First-principles data

We ran HSE06@PBE on BaAg2SnS4 (#23) and found that its theoretical energy band gap is 1.38 eV. In the lab, it shows a band gap of 1.77 eV (orthorhombic, single crystal).